Computed values

Q: What does r2SCAN meta-GGA give for Ba5Zr2N6 in C2/c?
A: The electron DOS effective mass is 0.62 mₑ, the effective density of states in the conduction band at 300 K is 1.2e+19 cm⁻³, the energy distance from the lowest conduction band to the next is 0.35 eV, the effective mass of a hole (m*$_{h}$) is 7.8 mₑ, the valence band DOS mass is 7.0 mₑ and the N$_{V}$ (300 K) is 4.7e+20 cm⁻³.